Simulation summary

Task: estimate the r2SCAN result for Bi2Sb2Se3Te3 in Imm2.
Answer: a-axis lattice constant 4.190 Å, unit-cell edge length b 6.259 Å, c lattice constant 23.09 Å, crystal density 7.027 g/cc and average nearest-neighbor distance 2.946 Å